Computed values

We ran PET-MAD-S 1.6 (machine-learned potential) on ordered Cs0.5K0.5PbBr3 (No. 38) and found that its shear modulus (Hill average) is 7.62 GPa, its Young's modulus (Hill average) is 20.13 GPa, its highest zone-centre vibration of the computed cell is 147.0 cm⁻¹, its energy of mixing from CsPbBr3 and KPbBr3 in the Cmcm structure is 1.821 meV/atom, its Poisson's ratio (Hill average) is 0.320 and its longitudinal speed of sound in a polycrystal is 2.451 km/s.
When a sheet of ZrBrCl (P21/m) (2 layers) is calculated with HSE06+D3, the cleavage energy is 0.21 J/m².
When germanium substituting for silicon (Ge_Si) in AlCaSi (No. 109) (1 in 10) is calculated with SevenNet-0 (machine-learned potential), the substitution energy is -0.22 eV.
We ran PBEsol on W3B4 (Immm) and found that its volume is 9.6 Å³ per atom.
We ran PBEsol on PdCo6Cu (No. 38) and found that its volume is 11.1 Å³ per atom.
We ran HSE06 on In2SrBa2As4 (No. 2) and found that its theoretical widest gap near the Fermi level is 0.776 eV and its theoretical gap between filled and empty levels is 0.776 eV.
When MnRh5In4 (P4/mmm) is calculated with HSE06, the density of states within about 0.2 eV of the Fermi level is 0.184 states/eV per atom, the spin polarisation near the Fermi level is 6.46 % and the largest spin moment on one atom is 4.327 μB.
When a (0001) film of Au2Ag3 (about 12 Å thick ({111} on the underlying cubic axes), with Cu for the outermost Ag) is calculated with HSE06, the theoretical band gap is 0.00 eV.